Calculated properties

formula; symmetry; case; functional; remark; result
PtSi; Pnma; interstitial F; PBEsol + defect scattering theory; "not checked against measurements; the crystal distorts easily, so it may depend on the cell; a host atom left its site as it relaxed"; "residual resistivity in the dilute limit (averaged over directions) 28.9 μΩ cm per at.%; residual resistivity in the dilute limit (along a) 25.1 μΩ cm per at.%; residual resistivity in the dilute limit (along b) 27.4 μΩ cm per at.%; residual resistivity in the dilute limit (along c) 34.2 μΩ cm per at.%"
Si2Ti; Fddd; palladium substitutional on titanium (Pd_{Ti}), a shortest, b intermediate, c longest; LAK + defect scattering theory; not checked against measurements; residual resistivity in the dilute limit (averaged over directions) 39.6 μΩ cm per at.%